tetragonal Ca2Sn3 (#127) / r2SCAN / absorption of a small sphere in water (400 to 700 nm) 14 μm²/μm³ / absorption of a small sphere in water (700 to 1350 nm) 7.3 μm²/μm³
tetragonal Ga4In4Sn (#139) / r2SCAN / absorption of a small sphere in water (400 to 700 nm) 3.3 μm²/μm³ / absorption of a small sphere in water (700 to 1350 nm) 1.1 μm²/μm³
cubic InPtZnZr (#216) / r2SCAN / absorption of a small sphere in water (400 to 700 nm) 12 μm²/μm³ / absorption of a small sphere in water (700 to 1350 nm) 4.3 μm²/μm³
Co2Al3Si (Fd-3m) / r2SCAN / absorption of a small sphere in water (400 to 700 nm) 14 μm²/μm³ / absorption of a small sphere in water (700 to 1350 nm) 4.7 μm²/μm³
tetragonal Ag3Ba2Ga4Sn (#115) / r2SCAN / absorption of a small sphere in water (400 to 700 nm) 19 μm²/μm³ / absorption of a small sphere in water (700 to 1350 nm) 6.5 μm²/μm³
tetragonal BiNbO6Sc (#102) / r2SCAN / absorption of a small sphere in water (400 to 700 nm) 8.4 μm²/μm³ / absorption of a small sphere in water (700 to 1350 nm) 5.0 μm²/μm³
tetragonal BiMg3Pd12 (#123) / r2SCAN / absorption of a small sphere in water (400 to 700 nm) 15 μm²/μm³ / absorption of a small sphere in water (700 to 1350 nm) 4.6 μm²/μm³
monoclinic Au4CuPd3 (#12) / r2SCAN / absorption of a small sphere in water (400 to 700 nm) 20 μm²/μm³ / absorption of a small sphere in water (700 to 1350 nm) 5.4 μm²/μm³
tetragonal CaPt2Zn2 (#139) / r2SCAN / absorption of a small sphere in water (400 to 700 nm) 23 μm²/μm³ / absorption of a small sphere in water (700 to 1350 nm) 5.0 μm²/μm³
orthorhombic B4CrTh (#55) / r2SCAN / absorption of a small sphere in water (400 to 700 nm) 11 μm²/μm³ / absorption of a small sphere in water (700 to 1350 nm) 5.4 μm²/μm³
tetragonal Au2MnRh (#123) / r2SCAN / absorption of a small sphere in water (400 to 700 nm) 13 μm²/μm³ / absorption of a small sphere in water (700 to 1350 nm) 5.0 μm²/μm³
tetragonal Au2InMg7 (#139) / r2SCAN / absorption of a small sphere in water (400 to 700 nm) 12 μm²/μm³ / absorption of a small sphere in water (700 to 1350 nm) 4.5 μm²/μm³
hexagonal Al3Ge2Y3Zn (#189) / r2SCAN / absorption of a small sphere in water (400 to 700 nm) 11 μm²/μm³ / absorption of a small sphere in water (700 to 1350 nm) 3.0 μm²/μm³
tetragonal Fe2PtTi (#123) / r2SCAN / absorption of a small sphere in water (400 to 700 nm) 9.9 μm²/μm³ / absorption of a small sphere in water (700 to 1350 nm) 3.2 μm²/μm³
tetragonal Nb2RhV (#131) / r2SCAN / absorption of a small sphere in water (400 to 700 nm) 9.9 μm²/μm³ / absorption of a small sphere in water (700 to 1350 nm) 2.6 μm²/μm³
Sn3Te2S (C2/c) / r2SCAN+rVV10 / absorption of a small sphere in water (400 to 700 nm) 8.6 μm²/μm³ / absorption of a small sphere in water (700 to 1350 nm) 2.0 μm²/μm³